DFT results

DFT-PBEsol gives MgCa3O4 [Pmmm] a formation energy from the elements of -2.93 eV per atom.